DFT results

- HfSe2 (hafnium diselenide) (space group Pa-3), P = 2 GPa: DFT (PBE) (remark: doubtful: it includes the strain energy of another functional's geometry) enthalpy relative to the 1T phase 290.6 meV per atom